Mg5CdO6 (space group C2/m), +0.75% (001) biaxial strain by HSE06@PBE => calculated band gap 4.46 eV
cubic BaTiO3 (space group Pm-3m), at 1.5 GPa by GW (G0W0@PBE) => calculated band gap 3.03 eV; vs lab value: BaTiO3 (Pm-3m) at ambient pressure: band gap 3.41 eV (thermal gap from high-temperature equilibrium conductivity (above 600 C), conductivity minimum vs PO2)